crystal	functional	remark	result
glassy Al15.9Si15.2P4.2O64.7	r2SCAN with HSE06's shift	a learned potential made the glass	calculated Tauc gap 6.66 eV; refractive index at 633 nm 1.536
glassy germanium-silicon-tellurium (22 at.% Ge, 9 at.% Si and 69 at.% Te)	r2SCAN+D3	a learned potential made the glass	formation energy 0.0438 eV/atom
glassy germanium-arsenic-selenium (35 at.% Ge, 33 at.% As and 32 at.% Se)	r2SCAN+rVV10	a learned potential made the glass	density 4.802 g/cm³; Young's modulus 32.8 GPa; mean coordination 3.05; mean bond length 2.456 Å; formation energy -0.0356 eV/atom
glassy gallium-germanium-tellurium (28 at.% Ga, 31 at.% Ge and 41 at.% Te)	DFT-r2SCAN	a learned potential made the glass	static dielectric constant 17.4
amorphous Si53Al30La12Ti5 oxide	r2SCAN with HSE06's shift	a learned potential made the glass	calculated Tauc gap 5.06 eV; refractive index at 633 nm 1.620
glassy Si34.4Sr6.1O28.6N30.9	r2SCAN+rVV10	a learned potential made the glass	density 3.044 g/cm³; Young's modulus 124 GPa; mean coordination of the cations 4.46; mean bond length 1.934 Å; formation energy -1.99 eV/atom
glassy silver-arsenic-selenium (23 at.% Ag, 26 at.% As and 51 at.% Se)	r2SCAN with HSE06's shift	a learned potential made the glass	refractive index at 1550 nm 3.560
glassy Si26.8B3.4Al2.4Ti1.7O65.7	DFT-r2SCAN	a learned potential made the glass	static dielectric constant 4.38
amorphous Sn60Zn25W15 oxide	DFT-r2SCAN	a learned potential made the glass	static dielectric constant 15.2
glassy Ta19.2Hf7.1Sr5.8O67.9	r2SCAN with HSE06's shift	a learned potential made the glass	calculated Tauc gap 4.83 eV; refractive index at 633 nm 2.014
glassy gallium-antimony-selenium-sulfur (6 at.% Ga, 17 at.% Sb, 64.7 at.% Se and 12.3 at.% S)	a learned potential	-	density 4.548 g/cm³; number density 34.28 atoms/nm³
glassy germanium-antimony-tellurium (11 at.% Ge, 25 at.% Sb and 64 at.% Te)	r2SCAN+rVV10	a learned potential made the glass	density 5.752 g/cm³; Young's modulus 22.9 GPa; mean coordination 2.67; mean bond length 2.834 Å; formation energy 0.0198 eV/atom
glassy Si20B10Li10O60	r2SCAN with HSE06's shift	a learned potential made the glass	calculated Tauc gap 7.33 eV; refractive index at 633 nm 1.511
glassy germanium-antimony-tellurium (21 at.% Ge, 29 at.% Sb and 50 at.% Te)	r2SCAN with HSE06's shift	a learned potential made the glass	refractive index at 1550 nm 5.112
glassy Si:H (63 at.% Si and 37 at.% H, ρ = 1.832 g/cm³)	DFT-r2SCAN	a learned potential made the glass	static dielectric constant 8.51
glassy antimony-tellurium (19 at.% Sb and 81 at.% Te)	r2SCAN+rVV10	a learned potential made the glass	density 5.816 g/cm³; Young's modulus 20.3 GPa; mean coordination 2.47; mean bond length 2.884 Å; formation energy 0.0619 eV/atom
glassy antimony-tellurium-sulfur (20 at.% Sb, 52 at.% Te and 28 at.% S)	r2SCAN+D3	a learned potential made the glass	formation energy -0.0190 eV/atom
glassy Zn19.2Mg13.7Al8.2Sn4.6O54.3	r2SCAN with HSE06's shift	a learned potential made the glass	refractive index at 633 nm 1.850
amorphous Si24Se76	DFT-r2SCAN	a learned potential made the glass	static dielectric constant 6.22
glassy Ta23Ti5Hf1.5O70.5	r2SCAN with HSE06's shift	a learned potential made the glass	calculated Tauc gap 4.49 eV; refractive index at 633 nm 2.129
glassy Zr25.9Sr11.1O63	DFT-r2SCAN	a learned potential made the glass	static dielectric constant 20.0
glassy Sn24.2Ga6.9Zn5.1O63.8	DFT-r2SCAN	a learned potential made the glass	static dielectric constant 14.4
glassy In17.7Sn9.9W6.5O65.9	r2SCAN+rVV10	a learned potential made the glass	density 6.819 g/cm³; Young's modulus 99.3 GPa; mean coordination of the cations 5.64; mean bond length 2.071 Å; formation energy -1.89 eV/atom
glassy Hf27.7Si5.7O66.7	DFT-r2SCAN	a learned potential made the glass	static dielectric constant 16.2